First-principles data

compound, symmetry, case, theory, magnetic moment [μB per atom]
CrV7C4O4, "Cm, no. 8", -, GGA-PBEsol, 0.07
FeAs4, C2/m, "(010) surface, 11.2 Å film", HSE12s, 0.27